Calculated properties

monoclinic ZrO₂, space group P21/c, doped with neodymium (6.25% of cation sites) and containing 1.56% compensating oxygen vacancies, on a (001) polar-phase template at +2% epitaxial strain, in its own energetically favored orientation, one Zr₃₀Nd₂O₆₃ quasirandom configuration; HSE06 on r2SCAN+rVV10 geometries (remark: not checked against measurements; 4f levels left out); highest filled level relative to the polar Pca21 film's (aligned at the anions) 0.07 eV; lowest empty level relative to the polar Pca21 film's (aligned at the anions) 0.17 eV
reaction H2* + Cl* → HCl* + H* on Si-terminated tetragonal WSi2(112) precovered with 8.0 Cl per nm², 1.24 nm² of surface per periodic cell; rev-vdW-DF2 (remark: the layer has a lower arrangement that the search missed; the barrier may be too high, as the path starts above the reactants' lowest state; the surface itself rearranges; may include a further rebuilding of the surface; DFT didn't follow the whole path); H-H distance in the transition state (breaking bond) 0.98 Å; H-Cl distance in the transition state (forming bond) 1.63 Å; magnitude of the transition state's imaginary frequency (rigid slab) 563 cm-1; net Bader charge on the adsorbate in the transition state -0.51 e; zero-point correction to the forward barrier 0.04 eV
the gas-phase dissociation SiH3(SMe)⁺ → SiH3 + SMe⁺ (rearranged); ωB97M-V//ωB97X-D3(BJ) (remark: not checked against measurements); dissociation energy at 0 K 2.54 eV
shorted FeCAP made of (001)-oriented Pca21 Hf₀.₅Zr₀.₅O₂ and (111)-oriented, titanium-terminated TiN electrodes, 8 cation planes thick, ordered alloy, rock-salt TiN strained to fit the film, abrupt single-domain model, polarization counted from cubic fluorite, with 1 O removed for each outermost cation at its top interface, polarized toward the top interface; PBEsol with a finer k-mesh on r2SCAN+rVV10 geometries (remark: the same calculation in HSE06 missed its lab check; a band edge is near the Fermi level in r2SCAN+rVV10, so carriers may spill into the film; electrons in the film probably pin an interface's barrier); electron barrier (interface that the polarization points toward) 0.16 eV
gas-phase proton-transfer reaction TaH₃Cl₂ + H₂ → TaH₄Cl + HCl; CCSD(T)//ωB97X-D3(BJ) (remark: the same calculation in ωB97M-V missed its lab check on transition metals' reaction enthalpies); reaction enthalpy at 298 K 204.3 kJ/mol
uncovered (111) face of iridium, F atom (bonded to S; F-S 1.57 Å; one of 2 alike) of intact adsorbed SF4, adsorbed at a surface density of 0.98 × 10¹⁴ per cm²; PBEsol ΔSCF on r2SCAN+rVV10 geometries (remark: not checked against measurements; at best metastable, as a reacted form is lower); core-level F 1s binding-energy shift (relative to F bonded to S in gaseous SF4, F-S 1.56 Å, after adding the adsorbate-free surface's work function) -3.03 eV
cubic SiC (F4̄3m, #216), carbon interstitial at the Si-core Lomer edge dislocation, Burgers vector 1/2⟨110⟩, line along ⟨110⟩, glide plane (001), core structure: 5/7 ring, one defect per 12.3 Å of line; HSE06 on r2SCAN geometries (remark: the same calculation in r2SCAN missed its lab check in Si; the crystal between the cell's cores is strongly sheared); binding energy to the dislocation (positive if they attract, charge +1) 3.96 eV; binding energy to the dislocation (positive if they attract, charge +2) 3.74 eV; binding energy to the dislocation (positive if they attract, charge 0) 4.40 eV
C-doped m-ZrO₂ (P21/c), 1.56% of anion sites substituted, with 1.56% compensating O vacancies, Zr₃₂CO₆₂ supercell, cell shape and volume relaxed to zero stress; r2SCAN; mean static permittivity (at fixed strain) 20.1; lowest principal static permittivity (at fixed strain) 17.1; middle principal static permittivity (at fixed strain) 21.1; highest principal static permittivity (at fixed strain) 22.1
beta-Si3N4 (P63/m), O on N's site next to interstitial H, on the N site with 3 Si neighbours at a mean 1.74 Å, net spin 0 μB at charge -2 and 1 μB at charge -3, in a metastable form at charge -2; HSE06 (remark: it has rearranged away from the named sites; one charge is never the lowest (negative U); the pair isn't bound at some charges); transition level above valence band (-2/-3) 5.54 eV; transition level below conduction band (-2/-3) 0.22 eV
acetylacetone (enol) adsorbed on fluorinated α-Al2O3(1-102), with 8.2 terminal F and 8.2 bridging F per nm², coverage 0.82 per nm², intact; HSE06-D3//r2SCAN+rVV10 (remark: not checked against measurements; the surface is metastable, as it has a lower form; a bond of the surface opens); adsorption energy (negative if bound) -2.57 eV
an O vacancy near the interface of orthorhombic HfO2(100) on amorphous Al2O3, 2.1 Å into the orthorhombic HfO2 from interface 2, at a site bonded to 3 Hf; HISS (remark: one site in one model; shallow levels aren't counted); stable charge with the Fermi level at the VBM of orthorhombic HfO2 2 e; stable charge with the Fermi level at the CBM of orthorhombic HfO2 -2 e
a-Ga-Zn-O (cation ratio Ga:Zn = 1:1), O atom (bonded to 1 Ga and 3 Zn; 3.44 Å from the defect) at interstitial H (charge -1; as a hydroxyl; nearest metals Zn at 2.5 Å, Ga at 2.6 Å, Ga at 2.6 Å, Zn at 2.7 Å and Zn at 2.9 Å); r2SCAN (remark: not checked against measurements; a learned potential made the glass; metals trap two of the electrons; without the cell's charged background, about 0.2 eV higher per unit of positive charge; with the core hole its sign may differ); initial-state O 1s binding-energy shift (relative to its element's mean in the defect-free film) 0.03 eV; initial-state O 1s binding-energy shift (relative to the same atom without the defect) -0.52 eV
cubic Pd (Fm3̄m, #225), argon interstitial defect, metastable kick-out configuration, Ar on an Pd site with that Pd pushed out, coordinated by 13 Pd, Pd relaxed off-lattice, 0.06 Å from nearest ideal Pd site; r2SCAN+rVV10 on rescaled r2SCAN geometries (remark: not checked against measurements; run without spin, though r2SCAN would give the crystal moments; the small cell strains the interstitial, raising its energy); relative energy (above r2SCAN's most stable site, which has Ar next to 13 Pd, host Pd displaced off the lattice sites; without zero-point energy) 0.07 eV
cubic Mo₃Si (Pm3̄n, #223), substitutional hafnium on the molybdenum site, rich limits from the elemental reference phases or the onset of spontaneous vacancy formation, neglecting secondary compound phases; RPBE on r2SCAN geometries (remark: not checked against measurements); solution energy (Mo-rich, Hf from bulk Hf) 0.00 eV; solution energy (Si-rich, Hf from bulk Hf) -0.41 eV
rutile-phase GeO₂ (space group P42/mnm) with 2.08% of the Ge atoms replaced by Ce (7.5×10²⁰ cm⁻³), neutral dopant array, unrelaxed cell (undoped r2SCAN lattice), site symmetry mmm, SOC off; r2SCAN (remark: not checked against measurements; another form is close in energy, and other methods may prefer it); calculated mean energy of the Ce f level in the gap (above the valence band edge) 2.55 eV; calculated bottom of the Ce f level in the gap (above the valence band edge) 2.55 eV; calculated top of the Ce f level in the gap (above the valence band edge) 2.55 eV; filling of the Ce f level in the gap 0.0 %; share on Ce of the Ce f level in the gap 99 %
wurtzite GaN (P63mc), Cd on Ga's site next to Mg on Ga's site, charge -1, spin 1/2, about Cs symmetry, nucleus: Ga with 4 N at 1.91 to 1.95 Å, 1.91 Å from the atom with the most spin, mean of 2 alike; PBEsol on HSE06 geometries; quadrupole coupling eQVzz/h of ⁶⁹Ga 8.21 MHz; net spin on the atom (in its Voronoi cell) -0.001 electrons